DFT results

We ran DFT-r2SCAN on Co solute at the (10-13)[1-210] symmetrical tilt grain boundary in hcp Ru (most stable site, one solute atom per 0.67 nm²) and found that its shortest Co-Ru distance from the solute is 2.48 Å, its Bader charge of the Co solute is 0.20 e, its Hirshfeld magnetic moment of the Co solute is 1.71 μB and its Voronoi volume of the Co solute is 13.6 Å³.